polar o-phase (Pca21) Hf₀.₅Zr₀.₅O₂ (101) film with 12 layers of metal ions and vacuum on both sides, polar axis c, Hf and Zr in alternate planes, with 1 × (F⁻ added on the positive face and O replaced by F on the negative face) per 37 Å² cell / r2SCAN+rVV10 (remark: not checked against measurements; the k-mesh can miss a band edge) / electron affinity (from the bulk band edge, polarization's positive face) 2.51 eV / electron affinity (from the bulk band edge, polarization's negative face) 2.80 eV
a free-standing (011) film of 4 cation layers cut from polar orthorhombic (Pca21) HfO2, polar axis c, with 1 × (OH⁻ added on the positive face and H⁺ added on the negative face) per 37 Å² cell / r2SCAN+rVV10 (remark: not checked against measurements; sensitive to the arrangement of H; the k-mesh can miss a band edge) / electron affinity (from the bulk band edge, polarization's positive face) 2.35 eV / electron affinity (from the bulk band edge, polarization's negative face) 1.19 eV
a free-standing (010) film of 2 cation layers cut from polar orthorhombic (Pca21) ZrO2, polar axis c, with 2 H2O taken up on each face per 27 Å² cell / one-shot HSE06 on r2SCAN+rVV10 orbitals and geometries (remark: not checked against measurements; sensitive to the arrangement of H; the k-mesh can miss a band edge) / electron affinity (from the bulk band edge, mean of both faces) 2.14 eV